DFT-r2SCAN run on orthorhombic BaCu2O3 [Cmmm], under biaxial strain of +1% in the (001) plane finished: unit cell dimension a = 4.021 Å, lattice constant b = 11.70 Å, c lattice constant = 3.854 Å, volumetric mass density = 5.721 g cm⁻³, mean nearest-neighbor separation = 2.040 Å, min. Ba–1NN distance = 2.785 Å
DFT-HSE06 run on rhombohedral CsKInBi [R3m] finished: unit cell dimension a = 5.382 Å, c lattice constant = 21.76 Å, volumetric mass density = 4.526 g cm⁻³, mean nearest-neighbor separation = 3.443 Å, min. Cs–1NN distance = 3.733 Å, longest center-to-vertex distance in the Cs coordination polyhedron = 3.941 Å
DFT-PBEsol run on tetragonal Gd3ZrO [P-4m2] finished: unit cell dimension a = 4.800 Å, c lattice constant = 4.790 Å, volumetric mass density = 8.710 g cm⁻³, mean nearest-neighbor separation = 2.595 Å
r²SCAN+D3(BJ) run on orthorhombic zirconium triselenide [Cmcm] finished: unit cell dimension a = 5.426 Å, lattice constant b = 19.09 Å, c lattice constant = 3.760 Å, volumetric mass density = 5.595 g cm⁻³, mean nearest-neighbor separation = 2.540 Å, min. Zr–1NN distance = 2.732 Å
DFT-r2SCAN run on orthorhombic PdNi3B2 [Fmm2], uniaxial strain ε = -1% along [100] finished: unit cell dimension a = 4.347 Å, lattice constant b = 7.225 Å, c lattice constant = 7.151 Å, volumetric mass density = 8.994 g cm⁻³, mean nearest-neighbor separation = 2.143 Å, min. Ni–1NN distance = 2.121 Å
r²SCAN+rVV10 run on trigonal AlGa5N5As [P3m1], 12 GPa finished: unit cell dimension a = 3.206 Å, c lattice constant = 16.17 Å, volumetric mass density = 6.007 g cm⁻³, mean nearest-neighbor separation = 1.938 Å, min. Al–1NN distance = 1.837 Å, longest center-to-vertex distance in the Al coordination polyhedron = 1.837 Å
r²SCAN+rVV10 run on trigonal SnTi3Se6Te2 [P3m1], 4.5 GPa finished: unit cell dimension a = 3.612 Å, c lattice constant = 23.73 Å, volumetric mass density = 6.139 g cm⁻³, mean nearest-neighbor separation = 2.604 Å, mean Ti-site bond distance (CN = 6) = 2.580 Å
DFT-r2SCAN run on orthorhombic Cr4CoNiB4 [Pmmm], under biaxial strain of +1% in the (100) plane finished: unit cell dimension a = 2.989 Å, lattice constant b = 4.393 Å, c lattice constant = 6.653 Å, volumetric mass density = 7.009 g cm⁻³, mean nearest-neighbor separation = 1.967 Å, min. Co–1NN distance = 1.994 Å
DFT-r2SCAN run on orthorhombic SnSi2 [Pmna], uniaxial strain ε = +2% along [010] finished: unit cell dimension a = 4.017 Å, lattice constant b = 12.80 Å, c lattice constant = 5.675 Å, volumetric mass density = 3.980 g cm⁻³, mean nearest-neighbor separation = 2.453 Å, min. Sn–1NN distance = 2.606 Å
DFT-r2SCAN run on ScZrTaO6 [P42nm], at 10 GPa finished: unit cell dimension a = 4.726 Å, c lattice constant = 9.451 Å, volumetric mass density = 6.501 g cm⁻³, mean nearest-neighbor separation = 1.994 Å, min. Zr–1NN distance = 2.057 Å, longest center-to-vertex distance in the Zr coordination polyhedron = 2.092 Å
DFT-r2SCAN run on hexagonal TiMoCo6 [P-6m2], under biaxial strain of -1% in the (0001) plane finished: unit cell dimension a = 4.988 Å, c lattice constant = 4.080 Å, volumetric mass density = 9.397 g cm⁻³, mean nearest-neighbor separation = 2.421 Å, min. Mo–1NN distance = 2.495 Å, longest center-to-vertex distance in the Mo coordination polyhedron = 2.525 Å
DFT-PBEsol run on cubic Hf2CrMn [Fm-3m] finished: unit cell dimension a = 6.336 Å, volumetric mass density = 12.12 g cm⁻³, mean nearest-neighbor separation = 2.743 Å, min. Cr–1NN distance = 2.743 Å, longest center-to-vertex distance in the Cr coordination polyhedron = 2.743 Å